compound	system	functional	remark	result
clean Si(001)-2×1 at an in-plane strain of +1.5%	reaction SiH3CH3(g) → SiH2CH3* + H* (dissociative adsorption) at the two atoms of one dimer (bare Si and bare Si), surface supercell of 2.44 nm²	r2SCAN+rVV10	not checked against measurements	adsorption energy of the reactant before it reacts (negative values mean binding) -0.64 eV
Ge(100) 2×1 with both atoms of every dimer bearing one Cl	etch step (*Ge)2(*GeCl)GeCl + Cl2(g) → (*Ge)(*GeCl)GeCl2 + *GeCl (Cl2 breaking the Ge-Ge back bond), cell area 1.28 nm²	rev-vdW-DF2//r2SCAN+rVV10	not checked against measurements	ΔE_ads before reaction (negative if bound) -0.17 eV; reaction energy relative to the separated reactants -1.46 eV
α-cristobalite SiO₂(101) with a surface fluorine density of 4.9 nm⁻²	etch step (*O)SiF3 + ClF3(g) → *OClF2 + SiF4(g) (ClF3 breaking the last Si-O back bond; once the site has reacted with 2 HF), in-plane cell area of 1.63 nm²	HSE06-D3(BJ)//r2SCAN+rVV10	not checked against measurements	ΔE_ads prior to reaction (< 0 when bound) -0.37 eV; reaction energy ΔE at the most favourable site found (isolated reactants to isolated products) -0.58 eV
Si₀.₅Ge₀.₅(100)-(2×1) surface, each dimer atom capped by one Cl	etch step H(g) → H (on the site's own Ge), with the surface's Ge-Si and Ge-Cl parted, and Si-Cl formed (the first reaction of H• near the Ge-Si back bond of (*Si)GeCl3; once the site has reacted with 2 Cl2), 1.22 nm² cell, Ge site starting with 2.17, 2.17 and 2.17 Å bonds to Cl and one 2.52 Å bond to Si	HSE06-D3(BJ)//r2SCAN+rVV10 with a ωB97M-V cluster correction	not checked against measurements; includes the strain of a crowded layer; one random arrangement of the alloy	ΔE_ads before reaction (negative if bound) 0.04 eV
H-precovered GaN(0001̄)	reaction NH2(g) + H* → NH3(g) (abstraction by a radical) at a surface N atom, three-quarters of the surface atoms H-terminated, A = 1.05 nm² per cell	HSE06-D3(BJ)//r2SCAN+rVV10	not checked against measurements	adsorption energy of the reactant before it reacts (negative values mean binding) -0.48 eV; reaction energy from separated reactants to separated products -0.02 eV; reaction energy excluding product desorption (separated reactants to adsorbed products) -0.49 eV; energy needed to release the adsorbed product into the gas phase 0.47 eV
β-Si₃N₄(0001) surface with 6.0 Cl atoms and 6.0 NH groups per nm²	etch step (*N)2(*NH)SiCl + HCl(g) → (*N)(*NH)SiCl2 + *NH (HCl breaking the Si-N back bond (to *N)), in-plane cell area of 1.50 nm²	HSE06-D3(BJ)//r2SCAN+rVV10	not checked against measurements	ΔE_ads prior to reaction (< 0 when bound) -0.18 eV; reaction energy ΔE at the best site identified (product minus isolated reactants) 1.01 eV
4H-SiC(000-1), with one H on each top C atom	etch step (*Si)3CH + H(g) → (*Si)2CH2 + *Si• (H• breaking the C-Si back bond, from the C side), 0.98 nm² cell	HSE06-D3(BJ)//r2SCAN+rVV10 with a CCSD(T) cluster correction	not checked against measurements; on the hexagonally stacked one of this polytype's two terraces	ΔE_ads prior to reaction (< 0 when bound) -0.01 eV; product energy relative to the separated reactants 0.63 eV
hydroxylated wurtzite ZnO(0001), OH_br density = 5.6 nm⁻² (br = bridging)	reaction O-H* + In(acac)3 → O-In(acac)2* + Hacac (first ligand exchange), surface supercell of 1.08 nm²	r2SCAN+rVV10	not checked against measurements; a bond of the adsorbed molecule has already changed; the polar slab has an unscreened field	adsorption energy of the reactant before it reacts (negative values mean binding) -2.82 eV
a-Si₂N₂O (1.7 NH₂ nm⁻², 3.4 OH nm⁻², 3.4 NH nm⁻²)	etch step (*N)(*O)2Si(NH2) + HF(g) → (*N)(*O)2SiF + NH3(g) (HF replacing NH2, with a neighbouring group of the surface as the proton's relay), cleavage of the 1.71 Å bond of the Si initially coordinated by O at 1.63 and 1.64 Å and N at 1.71 and 1.72 Å, cell area 1.18 nm²	RPBE//r2SCAN+rVV10	not checked against measurements; one patch of a glass that a learned potential made; one site of one small amorphous model; the surface is metastable, as it has a lower form	ΔE_ads prior to reaction (< 0 when bound) -0.61 eV